DFT results

We ran MACE-MPA-0 (machine-learned potential) on SiSn (P3m1) (-1% biaxial strain in the (11-20) plane) and found that its volume per atom is 27.1 Å^3/atom.